amorphous 5:1:3 indium-gallium-zinc oxide, O atom (neighbours In at 2.07 Å (which has 5 O), In at 2.12 Å (6 O), In at 2.23 Å (5 O), In at 2.28 Å (5 O); 2.43 Å from the defect) at an O vacancy (charge +2; the missing O was bonded to 3 In; nearest metals In at 2.1 Å, In at 2.4 Å, In at 2.5 Å, Ga at 3.1 Å and Zn at 3.5 Å), 1 eV broadening applied, energy calibrant: measured ZnO peak by r2SCAN with a full core hole (remark: not checked against measurements; a learned potential made the glass) -> peak cross-section of the O K-edge absorption (1st of 4 peaks) 0.93 Mb, peak cross-section of the O K-edge absorption (2nd of 4 peaks) 0.72 Mb, peak cross-section of the O K-edge absorption (3rd of 4 peaks) 0.72 Mb, peak cross-section of the O K-edge absorption (4th of 4 peaks) 0.54 Mb
low-density amorphous InGaZnO₄ (5.53 g/cm³), mean spectrum of 8 random O atoms, pristine structure from quench run 3, 1 eV line broadening, absolute energy scale set by the measured peak of ZnO by r2SCAN with half a core hole (remark: not checked against measurements; a learned potential made the glass) -> peak cross-section of the O K-edge absorption (1st of 2 peaks) 0.94 Mb, peak cross-section of the O K-edge absorption (2nd of 2 peaks) 0.94 Mb